Simulation summary

F7SrV (space group P21/m, #11); hybrid DFT (HSE06); ε_∞: 2.66; n: 1.63; birefringence: 0.055; optical reflectivity at photon energies below E_g: 0.057; electronic polarizability α_e: 9.36 Å³ per formula unit
Sn2O(C4O4)·H2O (space group C2/m, #12); r2SCAN+rVV10 (remark: without LO-TO splitting); highest-frequency Γ mode without LO–TO splitting: 3147 cm⁻¹